We ran PBEsol with spin-orbit coupling on ML NbOBr₂ (structure type: NbOI₂) (under +2% biaxial strain, relaxed from a polar initial structure) (remark: not checked against measurements) and found that its valence band maximum relative to the vacuum above (at X) is -5.572 eV and its EC(Y) − E_vac,top is -4.683 eV.
When ML NbOCl₂ (structure type: NbOI₂) (optimized from a polar starting geometry) is calculated with r2SCAN+rVV10 (remark: not checked against measurements), the valence band maximum relative to the vacuum above (at 0.67 of the way from X to S) is -6.306 eV and the EC(Y) − E_vac,top is -5.195 eV.